Calculated properties

With r2SCAN, we obtain for BaRuZn$_{2}$Ga (No. 123) a single-crystal elastic constant C11 of 172 GPa, a single-crystal elastic constant C12 of 23.3 GPa, a single-crystal elastic constant C13 of 16.8 GPa, a single-crystal elastic constant C33 of 209 GPa, a single-crystal elastic constant C44 of 14.4 GPa and a single-crystal elastic constant C66 of 18.0 GPa.
With r2SCAN, we obtain for Y$_{3}$NbO$_{7}$ (No. 20) a single-crystal elastic constant C44 of 100 GPa, a single-crystal elastic constant C55 of 95.3 GPa and a single-crystal elastic constant C66 of 67.7 GPa.
With r2SCAN, we obtain for In$_{3}$O$_{4}$F (No. 9) a single-crystal elastic constant C44 of 53.6 GPa, a single-crystal elastic constant C55 of 50.0 GPa, a single-crystal elastic constant C66 of 50.6 GPa, a single-crystal elastic constant C15 of 24.0 GPa, a single-crystal elastic constant C25 of 4.4 GPa and a single-crystal elastic constant C35 of -15.0 GPa.
Calculations on C$_{28}$H$_{18}$N$_{6}$O$_{10}$Zn$_{2}$ (No. 2) with r²SCAN+rVV10 yield a single-crystal elastic constant C24 of 19.4 GPa, a single-crystal elastic constant C25 of 0.3 GPa, a single-crystal elastic constant C26 of 1.6 GPa, a single-crystal elastic constant C34 of 4.7 GPa, a single-crystal elastic constant C35 of -2.0 GPa and a single-crystal elastic constant C36 of 1.8 GPa.